Simulation summary

Compound & Space group & Functional & Remark & Result & experiment \\
\hline
Ti-Ir compound Ti₃Ir & Fm3̄m, No. 225 & LDA & not the ground state; doubtful: it includes the strain energy of another functional's geometry & formation energy -0.5 eV/atom & - \\
Kr & R3̄m, No. 166 & DD-r2SCANH & - & calculated smallest direct gap 12.09 eV; median energy of the optical transitions 17.75 eV & Kr (solid, Fm-3m): band gap 11.6 eV (single crystal) \\